Simulation summary

Task: estimate the r2SCAN meta-GGA result for substitutional Pt on the Ni site (next to 6 Al and 7 Ni) in Ni-Al compound Ni$_5$Al$_3$ (Cmmm) (1 in 20).
Answer: electronic DOS in a window of about ±0.4 eV centered on the Fermi energy 0.433 states/eV per atom

Task: estimate the r2SCAN meta-GGA result for substitutional Mn on the W site in D019 WIr$_3$ (8.33% Mn).
Answer: electronic DOS in a window of about ±0.4 eV centered on the Fermi energy 0.505 states/eV per atom, near-E$_F$ spin polarization 4.30 %, total spin moment per cell 4.519 Bohr magnetons and maximum local spin moment 4.017 Bohr magnetons

Task: estimate the r2SCAN meta-GGA result for the Mg-Ni-Al compound Mg$_2$NiAl$_3$ (P6$_3$/mmc).
Answer: electronic DOS in a window of about ±0.4 eV centered on the Fermi energy 0.299 states/eV per atom

Task: estimate the rev-vdW-DF2 result for Sn2TiTe6 (P-31m).
Answer: electronic DOS in a window of about ±0.4 eV centered on the Fermi energy 0.795 states/eV per atom